| crystal | symmetry | case | theory | remark | E_saddle,max − E_sub [eV] |
|---|---|---|---|---|---|
| titanium | P6_3/mmc, #194 | diffusion of interstitial Fe | DFT-r2SCAN | this method missed its lab check | 1.30 |